Formula  Symmetry  System  Method  Result  lab value
CaCo₂  Fd-3m, No. 227  -  DFT (r2SCAN)  calculated density 5.59 g/cm³; energy relative to the most stable decomposition products 181 meV per atom; cohesive energy of the solid 3.66 eV per atom; density of states at the Fermi level 0.71 per eV per atom  -
FeTiF8  Cmmm  -  r²SCAN+U+rVV10  largest local moment 3.18 Bohr magnetons; volume magnetization μ0M 0.00 T; magnetic energy difference ΔE = E_other − EFM (lowest-energy other order) -111 meV per magnetic atom  -
RbW3Te3  P63/m  no spin  r²SCAN+rVV10  formation energy -0.39 eV per atom  -
VOF (vanadium(III) oxyfluoride)  P2₁/c, No. 14  -  DFT-PBE  largest local moment 1.63 Bohr magnetons; volume magnetization μ0M 0.71 T; Fermi-level spin polarization magnitude 100 %; magnetic energy difference ΔE = E_other − EFM (lowest-energy other order) 12 meV per magnetic atom  -
Ni10Cu3Al7  R-3m  -  DFT-PBE  calculated density 6.77 g/cm³; energy relative to the most stable decomposition products 13 meV per atom; cohesive energy of the solid 4.60 eV per atom; density of states at the Fermi level 0.54 per eV per atom  -
Sc4Ta3N5  P-3m1  -  PBEsol, from the Fermi surface  mean intraband plasma frequency 2.86 eV  -
chalcopyrite copper aluminium disulphide  I-42d, No. 122  -  r²SCAN+rVV10  formation energy -0.97 eV per atom  -
Zn(OH)F  R3m  -  r²SCAN+rVV10  calculated density 4.22 g/cm³; energy relative to the most stable decomposition products 28 meV per atom; cohesive energy of the solid 3.76 eV per atom  -
ThMn3Al2  P6/mmm  -  DFT (r2SCAN)  formation energy -0.25 eV per atom  -
CeIr2B2C  I4/mmm  -  DFT (r2SCAN)  largest local moment 0.46 Bohr magnetons; volume magnetization μ0M 0.00 T; Fermi-level spin polarization magnitude 0.0 %; magnetic energy difference ΔE = E_other − EFM (lowest-energy other order) -9 meV per magnetic atom  -
VMnB₂  Pmc2₁, No. 26  -  DFT (r2SCAN)  magnetic moment 0.52 μB per atom  -
Tb2TaB6  P6/mmm  -  DFT-PBE  compression modulus 204 GPa  -
Cu₄TiTe₄  P-43m, No. 215  -  DFT (r2SCAN)  formation energy -0.34 eV per atom  -
TlBiO₂  Pmma, No. 51  -  r²SCAN+rVV10  calculated density 9.25 g/cm³; cohesive energy of the solid 3.73 eV per atom  -
2H-LiTaS2  P63/mmc  -  DFT (r2SCAN)  compression modulus 89 GPa  -
YNbO₄ (yttrium orthoniobate)  P2/c, No. 13  -  hybrid DFT (HSE06)  calculated smallest valence-to-conduction band separation at the same k-point 5.33 eV  YNbO4 (C2/c): optical gap 4.3 eV (luminescence excitation spectrum)